RbAgSe (space group #129) was studied in DFT (PBEsol) (remark: without LO-TO splitting), where its top optical phonon equals 138 cm⁻¹. PdAu₂Zn₂ (space group #166) was studied in MACE-MPA-0 (machine-learned potential) (remark: without LO-TO splitting), where its top optical phonon equals 155 cm⁻¹. Within optB88-vdW, TiCl2 (space group R3m) (remark: without LO-TO splitting) is found to have a top optical phonon of 385 cm⁻¹. Within PET-OMat-S (machine-learned potential), RuSn₂ (space group #140) (-0.8% equibiaxial strain in (100)) (remark: without LO-TO splitting) is found to have a top optical phonon of 221 cm⁻¹. L12 Ni₃Co (+2.4% biaxial (001) strain at constant perpendicular cell length) was studied in HSE06 hybrid DFT (remark: doubtful: the cells may be in different spin or electronic states, so their differences needn't come from the stated change; without LO-TO splitting), where its top optical phonon equals 272 cm⁻¹. W₃MoS₃Se₅ (space group #156) (+1% equibiaxial strain in (0001)) was studied in rVV10 (remark: without LO-TO splitting), where its top optical phonon equals 390 cm⁻¹. wolframite-type magnesium molybdate (space group #13) (-1.2% equibiaxial strain in (001)) was studied in DFT (PBEsol) (remark: without LO-TO splitting), where its top optical phonon equals 896 cm⁻¹. Within SevenNet-l3i5 (machine-learned potential), ScCdGaAl (space group #47) (keeping the ScZnGaAl lattice) (remark: without LO-TO splitting) is found to have a top optical phonon of 295 cm⁻¹.